Task: estimate the PBEsol result for HfTa3Si2C6 (#156).
Answer: formation energy 0.02 eV per atom